Calculated properties

Within PBEsol ΔSCF on HSE06 geometries, a Si atom (bonded to 3 O at 1.60 to 1.65 Å and 1 Si at 2.37 Å; bonded to the added O; 0.6 Å into the Si from the interface) at a regular Si-Si bond with added H and OH (charge 0; 0.6 Å into the Si from the interface) in a stack of SiO2/Si(001) stack (structure 2) (remark: atoms' shifts narrowly missed their lab check; one small model of the interface; the frozen core made Si's shifts 12% too large in test molecules) is found to have a Si 2p CLS vs. the average BE inside defect-free Si of 2.10 eV, an initial-state term of the Si 2p XPS chemical shift, measured from the mean peak position within the Si layer of the defect-free model of 0.99 eV and a Si 2p XPS shift, screening part (ref. average peak position inside defect-free silicon) of 1.11 eV.